Simulation summary

CdCuPb2O4 in P4/mmm, tetragonal (at 1.5 GPa) was studied in DFT (PBE), where its cell length a equals 3.840 Å, its unit-cell parameter c equals 9.131 Å, its ρ equals 8.071 g/cm3, its average nearest-neighbor distance equals 2.116 Å, its shortest center-to-vertex distance in the Cd coordination polyhedron equals 1.982 Å and its longest Cd bond length in the first coordination shell equals 1.982 Å.

Within rev-vdW-DF2, a two-dimensional crystal of GeSb2Se4 is found to have a cell length a of 3.988 Å, an average nearest-neighbor distance of 2.785 Å, a thickness excluding van der Waals radii of 10.53 Å, a shortest center-to-vertex distance in the Se coordination polyhedron of 2.639 Å and a longest Se bond length in the first coordination shell of 2.998 Å.

TiSiC2 in P3m1, trigonal (+2% biaxial strain in the (0001) plane) was studied in DFT (PBEsol), where its cell length a equals 3.245 Å, its unit-cell parameter c equals 15.65 Å, its ρ equals 3.489 g/cm3, its average nearest-neighbor distance equals 1.943 Å, its shortest center-to-vertex distance in the C coordination polyhedron equals 1.855 Å and its longest C bond length in the first coordination shell equals 2.067 Å.

Within DFT (PBE), NiCo2Ir in P4/mmm, tetragonal (at 4 GPa) is found to have a cell length a of 2.584 Å, a unit-cell parameter c of 7.031 Å, a ρ of 13.04 g/cm3, an average nearest-neighbor distance of 2.506 Å, a shortest center-to-vertex distance in the Ir coordination polyhedron of 2.584 Å and a longest Ir bond length in the first coordination shell of 2.593 Å.

Ga2MnHf2Si in Pbcm, orthorhombic was studied in DFT (PBE), where its cell length a equals 9.449 Å, its unit-cell edge length b equals 7.858 Å and its unit-cell parameter c equals 5.521 Å.

Within DFT (PBEsol), AlTa in P4/mmm, tetragonal (+1% uniaxial strain along [001]) is found to have a cell length a of 2.796 Å, a unit-cell parameter c of 4.213 Å, a ρ of 10.49 g/cm3, an average nearest-neighbor distance of 2.796 Å, a shortest center-to-vertex distance in the Ta coordination polyhedron of 2.796 Å and a longest Ta bond length in the first coordination shell of 2.889 Å.

B11 CuTi (at 5 GPa) was studied in DFT (PBEsol), where its cell length a equals 3.042 Å, its unit-cell parameter c equals 5.787 Å, its ρ equals 6.907 g/cm3, its average nearest-neighbor distance equals 2.538 Å, its shortest center-to-vertex distance in the Cu coordination polyhedron equals 2.498 Å and its longest Cu bond length in the first coordination shell equals 2.692 Å. Experiment gives CuTi (amorphous) at ambient pressure a density of 6.25 g/cm³. Experiment gives CuTi (γ, B11, P4/nmm) at ambient pressure a = 3.107, c = 5.919 Å.

Within PBE+D3(BJ), Mo2NbTaS8 in Imm2, orthorhombic (+1% biaxial strain in the (010) plane) is found to have a cell length a of 3.256 Å, a unit-cell edge length b of 23.90 Å, a unit-cell parameter c of 5.647 Å, a ρ of 5.458 g/cm3, an average nearest-neighbor distance of 2.437 Å and a shortest center-to-vertex distance in the Ta coordination polyhedron of 2.447 Å.

AlIn2P2As in Imm2, orthorhombic (-1% uniaxial strain along [010]) was studied in DFT (PBEsol), where its cell length a equals 4.116 Å, its unit-cell edge length b equals 12.16 Å, its unit-cell parameter c equals 5.838 Å, its ρ equals 4.473 g/cm3, its average nearest-neighbor distance equals 2.436 Å and its shortest center-to-vertex distance in the As coordination polyhedron equals 2.470 Å.

Within DFT (r2SCAN), MoTa2C3 in C2/m, monoclinic (+0.75% uniaxial strain along [001]) is found to have a cell length a of 13.67 Å, a unit-cell edge length b of 3.132 Å, a unit-cell parameter c of 6.310 Å, a ρ of 12.47 g/cm3, an average nearest-neighbor distance of 2.196 Å and a shortest center-to-vertex distance in the Ta coordination polyhedron of 2.182 Å.

WMoZn6N8 in Pm, monoclinic was studied in DFT (r2SCAN), where its cell length a equals 5.311 Å, its unit-cell edge length b equals 6.515 Å, its unit-cell parameter c equals 5.639 Å, its ρ equals 6.674 g/cm3, its average nearest-neighbor distance equals 1.928 Å and its angle between the a and c axes of the conventional cell equals 90.02 deg.

SnSiO4 in P21/c (at 8 GPa) was studied in DFT (PBEsol), where its cell length a equals 5.202 Å, its unit-cell edge length b equals 4.506 Å, its unit-cell parameter c equals 5.210 Å, its ρ equals 6.130 g/cm3, its average nearest-neighbor distance equals 1.807 Å and its shortest center-to-vertex distance in the Sn coordination polyhedron equals 1.997 Å.

Within DFT (r2SCAN), rutile-type IrO2 (-3% uniaxial strain along [110]) is found to have a cell length a of 4.422 Å, a unit-cell parameter c of 3.192 Å, a ρ of 11.94 g/cm3, an average nearest-neighbor distance of 1.941 Å, a shortest center-to-vertex distance in the Ir coordination polyhedron of 1.913 Å and a longest Ir bond length in the first coordination shell of 2.002 Å. Experiment gives unstrained IrO2 (rutile, P42/mnm) a = 4.499, c = 3.146 Å. Experiment gives unstrained IrO2 (tetragonal, P42/mnm) a density of 11.7 g/cm³ (298 K).

MoN in P63/mmc, hexagonal (-0.8% uniaxial strain along [0001]) was studied in DFT (PBEsol), where its cell length a equals 2.838 Å, its unit-cell parameter c equals 11.22 Å, its ρ equals 9.329 g/cm3, its average nearest-neighbor distance equals 2.143 Å, its shortest center-to-vertex distance in the Mo coordination polyhedron equals 2.128 Å and its longest Mo bond length in the first coordination shell equals 2.187 Å. Measurements on unstrained MoN (hexagonal) find a density of 9.18 g/cm³ (theoretical (full) density).

ScLaBaO4 in I4mm, tetragonal was studied in DFT (PBEsol), where its cell length a equals 4.049 Å, its unit-cell parameter c equals 12.81 Å, its ρ equals 6.093 g/cm3 and its average nearest-neighbor distance equals 2.179 Å.

Within DFT (PBEsol), Ta3ZrSi4 in Pmm2, orthorhombic (at 6 GPa) is found to have a cell length a of 3.579 Å, a unit-cell edge length b of 7.503 Å, a unit-cell parameter c of 4.582 Å, a ρ of 10.07 g/cm3, an average nearest-neighbor distance of 2.582 Å and a shortest center-to-vertex distance in the Ta coordination polyhedron of 2.563 Å.